Sr<sub>2</sub>Mg<sub>4</sub>Sn<sub>3</sub>Bi (P-4m2, No. 115) / optB88-vdW / DOS within ~0.4 eV of E<sub>F</sub>: 0.174 states/eV per atom